Computed values

At the DFT (PBEsol) level, a (100)-oriented NiPS surface (#29) (film thickness 10.9 Å) shows a density of states within about 0.2 eV of the Fermi level of 0.452 states/eV per atom. At the HSE06 hybrid DFT level, the (100) surface of Au2Al (Pnma) (13.6 Å film) (remark: doubtful) shows a density of states within about 0.2 eV of the Fermi level of 0.219 states/eV per atom. At the TM level, NbMo4Cr (#123) shows a density of states within about 0.2 eV of the Fermi level of 0.647 states/eV per atom. At the TM level, PtCu (#141) shows a density of states within about 0.2 eV of the Fermi level of 0.840 states/eV per atom and a mean Fermi velocity of 2.643 10⁵ m/s. At the HSEsol level, GdPt2Si2 (#129) shows a density of states within about 0.2 eV of the Fermi level of 0.378 states/eV per atom, a spin polarisation near the Fermi level of 2.74 % and a largest spin moment on one atom of 7.128 μB. At the HSE06 hybrid DFT level, a (001)-oriented Cu8Sn surface (#139) (film thickness 5.6 Å) shows a density of states within about 0.2 eV of the Fermi level of 0.259 states/eV per atom. At the r2SCAN+SOC level, a (010)-oriented α-diniobium carbide surface (#62) (film thickness 6.1 Å) shows a density of states within about 0.2 eV of the Fermi level of 0.735 states/eV per atom. According to WC, a (001) slab of Nb2Ru (with a thickness of about 10 Å) has a density of states within about 0.2 eV of the Fermi level of 1.510 states/eV per atom. According to r2SCAN meta-GGA, a (11-20)-oriented CoCuO3 surface (#148) (film thickness 9.7 Å) has a density of states within about 0.2 eV of the Fermi level of 0.322 states/eV per atom, a spin polarisation near the Fermi level of -89.50 % and a largest spin moment on one atom of 0.797 μB. At the HSE06 hybrid DFT level, the (110) surface of Sr3Pd2Ge4 (C2/m) (7.8 Å film) shows a density of states within about 0.2 eV of the Fermi level of 0.404 states/eV per atom. At the TASK level, a (100)-oriented HfZrBi surface (#62) (film thickness 11.2 Å) shows a density of states within about 0.2 eV of the Fermi level of 0.745 states/eV per atom. According to BEEF-vdW, a (11-20)-oriented MgPt2Zn2Ga2 surface (#166) (film thickness 4.3 Å) has a density of states within about 0.2 eV of the Fermi level of 0.484 states/eV per atom. At the DFT (PBEsol) level, a (11-20) slab of WMoGe2 (about 10 Å thick, with carbon in place of the outermost germanium) shows a density of states within about 0.2 eV of the Fermi level of 0.516 states/eV per atom. At the r2SCAN meta-GGA level, a (10-10)-oriented Sc4PtNi2Au surface (#166) (film thickness 5.3 Å) shows a density of states within about 0.2 eV of the Fermi level of 0.761 states/eV per atom. At the HSE06 hybrid DFT level, SrCaNiZn (#160) shows a density of states within about 0.2 eV of the Fermi level of 0.512 states/eV per atom. According to r2SCAN meta-GGA, the (10-10) surface of Ba2Pt2Al (R-3m) (3.8 Å film) (remark: doubtful: the cells may differ in a second way, such as a distortion that only some of them made, so their differences needn't come from the stated change) has a density of states within about 0.2 eV of the Fermi level of 0.524 states/eV per atom. At the DFT (PBEsol) level, the (100) surface of Nb8Mo (I4/mmm) (9.8 Å film) shows a density of states within about 0.2 eV of the Fermi level of 1.158 states/eV per atom. According to HSE06 hybrid DFT, MoP (molybdenum phosphide) (#109) has a density of states within about 0.2 eV of the Fermi level of 0.451 states/eV per atom and a mean Fermi velocity of 5.061 10⁵ m/s. At the rev-vdW-DF2 level, a (001) slab of Ba4InO (thickness ≈ 9 Å, indices referred to the ordered cell) shows a density of states within about 0.2 eV of the Fermi level of 1.195 states/eV per atom. At the HSEsol level, a (111) slab of Mn3Rh (about 8 Å thick, with iridium in place of the outermost manganese) (remark: doubtful) shows a density of states within about 0.2 eV of the Fermi level of 0.677 states/eV per atom. At the r2SCAN meta-GGA level, a (100)-oriented Nb3Al2 surface (#127) (film thickness 17.4 Å) shows a density of states within about 0.2 eV of the Fermi level of 0.579 states/eV per atom. According to LDA+U, the (110) surface of TmAuSn (F-43m) (4.7 Å film) has a density of states within about 0.2 eV of the Fermi level of 0.942 states/eV per atom, a spin polarisation near the Fermi level of -2.93 % and a largest spin moment on one atom of 1.012 μB. According to DFT (PBEsol), BaRh2Sb (#166) has a density of states within about 0.2 eV of the Fermi level of 0.421 states/eV per atom and a mean Fermi velocity of 4.247 10⁵ m/s. At the rev-vdW-DF2 level, NbSiC2 (Pmn21) shows a density of states within about 0.2 eV of the Fermi level of 0.480 states/eV per atom. At the DFT (PBEsol) level, a (10-10)-oriented Sr5Mg surface (#189) (film thickness 12.1 Å) (remark: doubtful) shows a density of states within about 0.2 eV of the Fermi level of 1.014 states/eV per atom. At the r2SCAN meta-GGA level, a (101)-oriented Ti3IrRh2 surface (#123) (film thickness 8.4 Å) shows a density of states within about 0.2 eV of the Fermi level of 0.587 states/eV per atom. At the DFT (PBEsol) level, the (110) surface of NbMo8 (I4/mmm) (6.7 Å film) shows a density of states within about 0.2 eV of the Fermi level of 1.014 states/eV per atom. At the HSE06 hybrid DFT level, a (10-10)-oriented TaAu5 surface (#189) (film thickness 17.1 Å) shows a density of states within about 0.2 eV of the Fermi level of 0.366 states/eV per atom. According to DFT (PBEsol), a (010)-oriented Y2Fe2CSn2 surface (#12) (film thickness 10.1 Å) has a density of states within about 0.2 eV of the Fermi level of 0.829 states/eV per atom, a spin polarisation near the Fermi level of -12.14 % and a largest spin moment on one atom of 1.329 μB. According to HSE06 hybrid DFT, the (10-11) surface of ZrTa2Ir2Ga2 (R-3m) (3.7 Å film) has a density of states within about 0.2 eV of the Fermi level of 0.859 states/eV per atom. According to r2SCAN+SOC, the (10-10) surface of LaRhGa (P-62m) (18.4 Å film) has a density of states within about 0.2 eV of the Fermi level of 0.739 states/eV per atom. At the DFT (PBEsol) level, BaAu3Si (I4mm) shows a density of states within about 0.2 eV of the Fermi level of 0.400 states/eV per atom.